First-principles data

## Cs4OBr2 (space group I4/mmm)
HSE06 results
density ρ: 3.803 g/cm³
average distance from each atom to its closest neighbor: 3.106 Å
lattice constant a: 5.832 Å
unit-cell edge length c: 18.16 Å
mean nearest-neighbour distance of Cs: 2.847 Å

## PbHf3O7 (space group P21/m)
r²SCAN results
density ρ: 8.982 g/cm³
average distance from each atom to its closest neighbor: 2.031 Å
lattice constant a: 6.980 Å
unit cell dimension b: 3.975 Å
unit-cell edge length c: 11.49 Å
conventional unit-cell parameter β: 97.72 deg

## orthorhombic Nb3 Se1 Te1 (space group Fmm2, no. 42)
r²SCAN+D3(BJ) results
density ρ: 7.727 g/cm³
average distance from each atom to its closest neighbor: 2.724 Å
lattice constant a: 4.858 Å
unit cell dimension b: 14.62 Å
unit-cell edge length c: 17.62 Å
mean bond length at the Te site for 5-fold coordination: 2.887 Å

## monoclinic Co4 Ge4 Nb1 W3 (space group Pm, no. 6)
r²SCAN results
density ρ: 12.15 g/cm³
average distance from each atom to its closest neighbor: 2.402 Å
lattice constant a: 6.193 Å
unit cell dimension b: 3.660 Å
unit-cell edge length c: 7.058 Å
conventional unit-cell parameter β: 90.58 deg

## orthorhombic Ac4 Ag2 Cu2 O4 S3 Se1 (space group Fmm2, no. 42)
HSE06 results
density ρ: 7.829 g/cm³
average distance from each atom to its closest neighbor: 2.443 Å
lattice constant a: 8.212 Å
unit cell dimension b: 8.360 Å
unit-cell edge length c: 18.41 Å
mean bond length at the Cu site for 6-fold coordination: 2.708 Å

## rhombohedral Hf1 S3 Se3 Ti1 Zr1 (space group R3, no. 146)
HSE06+D3 results
density ρ: 5.191 g/cm³
average distance from each atom to its closest neighbor: 2.500 Å
lattice constant a: 6.268 Å
unit-cell edge length c: 18.35 Å
mean bond length at the Zr site for 6-fold coordination: 2.607 Å
mean bond length at the Hf site for 6-fold coordination: 2.585 Å

## monoclinic Hf1 In5 Zn2 Zr3 (space group Pm, no. 6)
r²SCAN results
density ρ: 8.425 g/cm³
average distance from each atom to its closest neighbor: 2.804 Å
lattice constant a: 7.503 Å
unit cell dimension b: 3.197 Å
unit-cell edge length c: 9.541 Å
conventional unit-cell parameter β: 94.74 deg

## monoclinic Bi1 Ge2 Sb3 Te8 (space group Cm, no. 8)
rev-vdW-DF2 results
density ρ: 6.431 g/cm³
average distance from each atom to its closest neighbor: 2.989 Å
lattice constant a: 28.59 Å
unit cell dimension b: 4.266 Å
unit-cell edge length c: 7.396 Å
conventional unit-cell parameter β: 94.95 deg

## monoclinic B1 Ga1 In3 N1 P4 (space group Cm, no. 8)
PBEsol results
density ρ: 4.949 g/cm³
average distance from each atom to its closest neighbor: 2.146 Å
lattice constant a: 12.10 Å
unit cell dimension b: 3.755 Å
unit-cell edge length c: 9.420 Å
conventional unit-cell parameter β: 118.1 deg

## monoclinic ordered Pb3Sn2S3Te0.5Se1.5 (space group Cm, no. 8)
PBEsol results
density ρ: 7.168 g/cm³
average distance from each atom to its closest neighbor: 2.922 Å
lattice constant a: 34.45 Å
unit cell dimension b: 4.211 Å
unit-cell edge length c: 7.283 Å
conventional unit-cell parameter β: 93.92 deg

## ScNbO4 (space group I41/a)
r²SCAN results
density ρ: 5.091 g/cm³
average distance from each atom to its closest neighbor: 1.932 Å
lattice constant a: 5.006 Å
unit-cell edge length c: 10.51 Å
mean bond length at the Sc site for 8-fold coordination: 2.231 Å

## monoclinic As1 Ba2 Bi5 (space group Cm, no. 8)
r²SCAN results
density ρ: 7.842 g/cm³
average distance from each atom to its closest neighbor: 3.030 Å
lattice constant a: 11.21 Å
unit cell dimension b: 8.671 Å
unit-cell edge length c: 6.636 Å
conventional unit-cell parameter β: 113.7 deg

## orthorhombic Co1 Fe6 Mn1 Ni16 (space group Cmmm, no. 65)
r²SCAN results
density ρ: 8.739 g/cm³
average distance from each atom to its closest neighbor: 2.468 Å
lattice constant a: 7.024 Å
unit cell dimension b: 15.04 Å
unit-cell edge length c: 4.993 Å
mean bond length at the Mn site for 12-fold coordination: 2.520 Å

## Li4V4Os4Sn3Pb (space group P-43m)
HSE06 results
density ρ: 10.94 g/cm³
average distance from each atom to its closest neighbor: 2.662 Å
lattice constant a: 6.182 Å
mean bond length at the Sn site for 8-fold coordination: 2.668 Å
mean bond length at the Pb site for 8-fold coordination: 2.703 Å

## triclinic ordered GaAlTe0.5Se2.5 (space group P1, no. 1)
HSE06 results
density ρ: 4.524 g/cm³
average distance from each atom to its closest neighbor: 2.416 Å
lattice constant a: 6.703 Å
unit cell dimension b: 6.853 Å
unit-cell edge length c: 6.891 Å
mean bond length at the Te site for 2-fold coordination: 2.530 Å

## hexagonal Co3 Mo3 Nb1 (space group P-6m2, no. 187)
r²SCAN results
density ρ: 9.852 g/cm³
average distance from each atom to its closest neighbor: 2.463 Å
lattice constant a: 4.776 Å
unit-cell edge length c: 4.757 Å
mean bond length at the Mo site for 14-fold coordination: 2.792 Å
mean bond length at the Nb site for 14-fold coordination: 2.842 Å

## monoclinic ordered SrNa2Se0.5S1.5 (space group Cm, no. 8)
PBEsol results
density ρ: 2.948 g/cm³
average distance from each atom to its closest neighbor: 2.808 Å
lattice constant a: 16.44 Å
unit cell dimension b: 4.450 Å
unit-cell edge length c: 7.711 Å
conventional unit-cell parameter β: 117.9 deg

## Cu8SiGe3 (space group I4mm)
r²SCAN results
density ρ: 7.818 g/cm³
average distance from each atom to its closest neighbor: 2.421 Å
lattice constant a: 5.208 Å
unit-cell edge length c: 11.81 Å
mean bond length at the Ge site for 9-fold coordination: 2.554 Å
mean bond length at the Si site for 9-fold coordination: 2.524 Å

## cubic Ga1 H6 Na3 (space group Fm-3m, no. 225)
HSE06 results
density ρ: 2.047 g/cm³
average distance from each atom to its closest neighbor: 1.996 Å
lattice constant a: 7.773 Å
mean bond length at the Na site for 6-fold coordination: 2.545 Å

## Ca3S5O (space group Imm2)
HSE06 results
density ρ: 2.417 g/cm³
average distance from each atom to its closest neighbor: 2.121 Å
lattice constant a: 5.524 Å
unit cell dimension b: 14.35 Å
unit-cell edge length c: 5.139 Å
mean nearest-neighbour distance of O: 1.698 Å

## trigonal Ag1 Au1 In2 Pd1 (space group P3m1, no. 156)
r²SCAN results
density ρ: 10.65 g/cm³
average distance from each atom to its closest neighbor: 2.738 Å
mean bond length at the In site for 6-fold coordination: 2.816 Å

## triclinic ordered P2Se0.5S2.5 (space group P1, no. 1)
HSE06+D3 results
density ρ: 2.461 g/cm³
average distance from each atom to its closest neighbor: 2.127 Å
lattice constant a: 4.531 Å
unit cell dimension b: 10.10 Å
unit-cell edge length c: 10.72 Å
mean bond length at the S site for 2-fold coordination: 2.118 Å

## rhombohedral Al1 Br6 Ga1 Pb1 (space group R3, no. 146)
r²SCAN+D3(BJ) results
density ρ: 4.318 g/cm³
average distance from each atom to its closest neighbor: 2.449 Å
lattice constant a: 6.847 Å
unit-cell edge length c: 22.26 Å
mean bond length at the Ga site for 4-fold coordination: 2.441 Å
mean bond length at the Al site for 4-fold coordination: 2.352 Å

## hexagonal Ge2 La3 Rh1 Zn3 (space group P-62m, no. 189)
r²SCAN results
density ρ: 7.259 g/cm³
average distance from each atom to its closest neighbor: 2.782 Å
lattice constant a: 7.058 Å
unit-cell edge length c: 4.565 Å
mean bond length at the Ge site for 9-fold coordination: 3.036 Å